{"compound": "β-Mg2V2O7", "system": "V 2p3/2 photoelectron line", "method": "HSE06", "core-level-to-VBM binding energy difference [eV]": 514.22}
{"compound": "K2PdC2", "space_group": "P-3m1, no. 164", "system": "hole transport", "method": "HSE06 + SOC", "Seebeck coefficient at 900 K and a carrier concentration of 1e+18 cm⁻³ [μV/K]": 813, "Seebeck coefficient at 900 K and a carrier concentration of 1e+19 cm⁻³ [μV/K]": 614, "Seebeck coefficient at 900 K and a carrier concentration of 1e+20 cm⁻³ [μV/K]": 416, "Seebeck coefficient at 900 K and a carrier concentration of 1e+21 cm⁻³ [μV/K]": 218}
{"compound": "TaN", "space_group": "P-62m, no. 189", "system": "600 K", "method": "r2SCAN", "median mean free path Λ of thermal energy carriers [nm]": 130, "median vg (heat carriers) [km/s]": 2.0, "median phonon lifetime (heat-carrying modes) [ps]": 55}
{"compound": "Ba3Si2As4", "space_group": "C2/c, no. 15", "method": "r2SCAN + SOC", "remark": "The undoped crystal's own electrons and holes change the coefficient by 10 μV/K or more up to 10¹⁹ per cm³ at 900 K, and the second set's often at heavier doping and lower temperature too. Those values hang on the gap, and on giving electrons and holes the same relaxation time. r2SCAN usually makes a gap too narrow. HSE06 gives these bands a gap of 1.32 eV", "Seebeck coefficient α (undoped, direction of maximum σ, T = 600 K) [μV/K]": -764, "Seebeck coefficient α (undoped, direction of maximum σ, T = 900 K) [μV/K]": -554, "intrinsic thermopower along the second most conductive direction at 600 K [μV/K]": -633, "intrinsic thermopower along the second most conductive direction at 900 K [μV/K]": -490, "thermoelectric power of the undoped crystal along its least conducting principal axis at 600 K [μV/K]": 38, "thermoelectric power of the undoped crystal along its least conducting principal axis at 900 K [μV/K]": -109}
{"compound": "HfZrSeS5", "space_group": "Pm", "method": "r2SCAN+rVV10 and r2SCAN", "Raman shift of the strongest line [1/cm]": 415, "strongest Raman peak area as % of total spectral area": 51, "scattering efficiency of the most intense Raman band [×10⁻⁹ per cm per sr]": 13000, "summed Raman efficiency ΣS_i (all peaks) [×10⁻⁹ per cm per sr]": 25000, "average electronic permittivity εel": 7.37}
{"compound": "YCrIrO6", "space_group": "P-31c, no. 163", "method": "r2SCAN+U", "one-dimensional rms displacement of Y atoms at 298 K [angstrom]": 0.074, "one-dimensional rms displacement of Cr atoms at 298 K [angstrom]": 0.065, "one-dimensional rms displacement of Ir atoms at 298 K [angstrom]": 0.058, "one-dimensional rms displacement of O atoms at 298 K [angstrom]": 0.080}
{"compound": "Ba2TeSe", "space_group": "R-3m", "system": "at 300 K", "method": "r2SCAN+rVV10", "lattice thermal conductivity κL [W m⁻¹ K⁻¹]": 5.7, "lattice thermal conductivity κl in the absence of isotopic disorder [W m⁻¹ K⁻¹]": 5.8, "lattice thermal conductivity κL for 100 nm grains [W m⁻¹ K⁻¹]": 4.1, "lattice thermal diffusivity [mm²/s]": 5.5, "constant-volume volumetric heat capacity ρc_v [MJ/(m³ K)]": 1.03, "specific-heat-weighted anharmonic phonon linewidth in percent of frequency": 0.97}
{"compound": "P", "space_group": "P-3m1", "system": "at 300 K", "method": "r2SCAN+rVV10", "median group speed of heat-carrying modes in the direction of poorest heat conduction [km/s]": 1.9, "median lifetime of heat-carrying phonons along the direction of lowest thermal conductivity [ps]": 67}